First-principles data

Ti4CN3 (R-3m, no. 166); DFT-r2SCAN; reaction exothermicity with solid nickel: 0.00 eV per Ni atom; weight gain in the first step of nickel uptake: 0.0 %
HfTiN2 (R-3m, no. 166); DFT-r2SCAN (remark: the crystal is unstable); reaction exothermicity with solid nickel: 0.45 eV per Ni atom